First-principles data

crystal  system  method  remark  initial-state Al 2p binding-energy shift (relative to the mean line 3 to 5.5 Å from the metal in the amorphous Al2O3) [eV]
W(110)/amorphous Al₂O₃/W(110) stack  model's only Al atom bonded to three O and one W in the amorphous Al2O3 in a stack  PBEsol on r2SCAN geometries  atoms' shifts narrowly missed their lab check; one small model of the interface; the stack has a lower, rebuilt form; the shift's zero is unsure by a few tenths of an eV; the frozen core made Al's shifts 12% off in test molecules  -0.47